Compound & Symmetry & System & Theory & Remark & Result \\
\hline
InGaPSb & No. 31 & on the lattice of InGaAsSb & SCAN+rVV10 & - & density of states within about 0.2 eV of the Fermi energy 0.021 states/eV per atom \\
W5Mo & P4/mmm & on the lattice of Nb5Mo & AM05 & - & density of states within about 0.2 eV of the Fermi energy 0.507 states/eV per atom \\
TiIr2Au & P4/mmm & on the lattice of TiIr2Cu & WC & - & calculated bandgap energy 0.0 eV \\
WTiSi₂ & No. 11 & - & PBEsol & - & intrinsic resistivity at 300 K 91 micro-ohm cm \\
ScAu₅ & No. 189 & - & HISS & - & average volume per atom 18 Å³/atom \\
Pd₃Si & No. 221 & - & OFR2 & - & average volume per atom 14 Å³/atom \\
La4PAsSb2 & P2/m & -1% uniaxial strain along [001] & PBEsol & - & lowest optical-branch frequency at the BZ center (negative for an imaginary mode) 67.60 cm-1 \\
Zn₃Si & No. 47 & - & r²SCAN-L & - & calculated bandgap energy 0.0 eV \\
La₂Co₄Sb₃As & No. 38 & - & PBEsol+SOC & doubtful: it includes the strain energy of another functional's geometry & formation energy referenced to the I4/mmm phases of LaCo₂As₂ and LaCo₂Sb₂ 1.871 meV/atom \\
LaTaO₄ & No. 125 & - & LAK & doubtful: it includes the strain energy of another functional's geometry & enthalpy of formation -3.6 eV per atom \\
Sn₂SiS₂Se₄ & No. 156 & - & HSE06+D3(BJ) & - & calculated bandgap energy 0.8 eV \\
ZrMoS₄ & No. 6 & - & PBEsol+DMFT & - & maximum PM-phase persistent d-shell moment 0.310 Bohr magnetons; highest instantaneous on-site magnetic moment of the d electrons 1.772 Bohr magnetons; quasi-particle mass in units of the bare band mass 1.139 \\
BeHg2STe2 & P63mc & - & HSE06 & - & calculated bandgap energy 0.0 eV \\
ordered Mg₀.₅Zn₀.₅S & No. 122 & - & PBEsol on HSE06 bands with spin–orbit coupling & - & directionally averaged electron mobility at 300 K 286.6 cm2/V·s; μe,ab (300 K) 288.0 cm2/V·s; μn (∥ c, T = 300 K) 283.9 cm2/V·s; p-type carrier mobility at 300 K (orientational average) 19.13 cm2/V·s; basal-plane μp at 300 K 18.76 cm2/V·s; hole mobility along the c axis at 300 K 19.86 cm2/V·s \\
Au₄Ag₂ZnCd & No. 139 & - & r2SCAN & - & lowest optical-branch frequency at the BZ center (negative for an imaginary mode) 51.14 cm-1 \\
MoP₄ & No. 15 & - & PBEsol & - & average volume per atom 16 Å³/atom \\
Ca₆Mg₂N & No. 225 & - & r2SCAN & - & crystal density 1.823 g/cm3; average distance from each atom to its closest neighbor 2.709 angstrom; unit cell dimension a 10.34 angstrom; mean distance d_avg of the 6 nearest atoms from the N site 2.438 angstrom \\
Ru₂Al₃ & No. 139 & -3% biaxial strain in the (110) plane & HSE06 & - & lowest optical-branch frequency at the BZ center (negative for an imaginary mode) 144.4 cm-1 \\
Ti₃Co₂Cu & No. 123 & +3% biaxial strain in the (001) plane & EAM (force field) & - & average volume per atom 14 Å³/atom \\
HfAu₂Cu & No. 123 & on the lattice of TaAu2Cu & PBEsol & - & lowest optical-branch frequency at the BZ center (negative for an imaginary mode) 87.91 cm-1 \\
Ba₂SrIn₂As₂P₂ & No. 8 & - & rev-vdW-DF2 & doubtful: it includes the strain energy of another functional's geometry & formation energy referenced to the C2/m phases of Ba₂SrIn₂As₄ and Ba₂SrIn₂P₄ 4.498 meV/atom \\
CGeSi4 & P3m1 & - & rMGGAC & - & calculated bandgap energy 0.0 eV \\
Mo4Pt3Rh & Cmm2 & - & rev-vdW-DF2 & doubtful: it includes the strain energy of another functional's geometry & enthalpy of formation -0.3 eV per atom \\
NiCuGa & No. 38 & - & r2SCAN & - & average volume per atom 14 Å³/atom \\